According to r²SCAN, Cl incorporated on the P sublattice (ClP) in zincblende aluminum phosphide in No. 216 has a nearest-neighbour distance dNN of Cl (neighbour: Al), charge 0 of 2.48 Å and a distance of the Cl atom from the lattice site, charge 0 of 0.18 Å.
According to HSE, a Cl interstitial defect (Cl_i) in α-alumina (remark: the guest may have taken a host atom's site; this charge state isn't settled) has a nearest-neighbour distance dNN of Cl (neighbour: Al), charge +1 of 2.14 Å and a nearest-neighbour distance dNN of Cl (neighbour: Al), charge -1 of 2.18 Å.